DFT results

Calculations on a Ta dopant on a Ti site (Ta_Ti) in TiMoSTe3 in P3m1 (1 in 4) with LDA (remark: doubtful: the moment doesn't fit the electron count, so bands are partly filled on this k-mesh) yield a total spin moment per cell of 0.891 μB and a maximum atom-resolved spin moment of 0.138 μB.
Calculations on Pb substituting for B in CuBO2 in I-42d (1 in 10) with r2SCAN+rVV10 yield a total spin moment per cell of 1 μB and a maximum atom-resolved spin moment of 0.285 μB.
Calculations on an As dopant on a S site (As_S) (next to 4 Cd) in ordered Cd0.5Zn0.5S in Pmm2 (1 in 12) with LDA (remark: doubtful) yield a total spin moment per cell of 0.151 μB and a maximum atom-resolved spin moment of 0.026 μB.
Calculations on a neutral Ba vacancy (V_Ba) (next to 3 Ge and 1 Si) in ordered Ba2Si0.5Ge0.5 in R-3m (24-atom cell) with optB88-vdW (remark: doubtful) yield a total spin moment per cell of 0.495 μB and a maximum atom-resolved spin moment of 0.045 μB.
With r2SCAN+rVV10, we obtain for La3NiInS7 in P6_3 a total spin moment per cell of 4 μB and a maximum atom-resolved spin moment of 1.421 μB.
With r²SCAN, we obtain for As substituting for Se (site 2 of 2) in Pb3SSeTe in P3m1 (1 in 6) (remark: doubtful) a total spin moment per cell of 0.498 μB and a maximum atom-resolved spin moment of 0.122 μB.
With PBEsol, we obtain for a Na dopant on a Sn site (Na_Sn) in L12 Ni3Sn (1 in 8) (remark: doubtful) a total spin moment per cell of 0.823 μB.
With PBEsol, we obtain for a neutral Au interstitial (Au_i) in rubidium tetrachloroaurate (RbAuCl4) in C2/c (36-atom cell) a total spin moment per cell of 1 μB and a maximum atom-resolved spin moment of 0.187 μB.
With r²SCAN, we obtain for a neutral K vacancy (V_K) in CsKNiC4N4 in C2/c (44-atom cell) a total spin moment per cell of 1 μB and a maximum atom-resolved spin moment of 0.268 μB.
With SCAN+rVV10, we obtain for C substituting for N (site 2 of 8) in InAl7N8 in Pm (1 in 16) a total spin moment per cell of 0.988 μB and a maximum atom-resolved spin moment of 0.317 μB.
Calculations on a neutral N vacancy (V_N) (next to 4 B) in AlBN2 in P-4m2 (32-atom cell) with r²SCAN (remark: doubtful: the moment doesn't fit the electron count, so bands are partly filled on this k-mesh) yield a total spin moment per cell of 0.593 μB and a maximum atom-resolved spin moment of 0.070 μB.
With LDA, we obtain for Sb substituting for S in Ba2SH2 in P-3m1 (1 in 6) (remark: doubtful: the moment doesn't fit the electron count, so bands are partly filled on this k-mesh) a total spin moment per cell of 0.782 μB and a maximum atom-resolved spin moment of 0.211 μB.
With r²SCAN, we obtain for a neutral Li vacancy (V_Li) in Cs2LiPO4 in Cmc2_1 (32-atom cell) a total spin moment per cell of 1 μB and a maximum atom-resolved spin moment of 0.176 μB.
With LDA, we obtain for N substituting for O (site 2 of 4) in KIO3 in R3 (1 in 24) a total spin moment per cell of 1 μB and a maximum atom-resolved spin moment of 0.866 μB.
Calculations on a Se dopant on a Br site (Se_Br) (2-fold site) in InCdBr3 in Pnma (1 in 24) with PBEsol yield a total spin moment per cell of 1 μB and a maximum atom-resolved spin moment of 0.250 μB.
With r²SCAN, we obtain for B substituting for O in tetragonal BaO2 in I4/mmm (1 in 16) a total spin moment per cell of 1 μB and a maximum atom-resolved spin moment of 0.080 μB.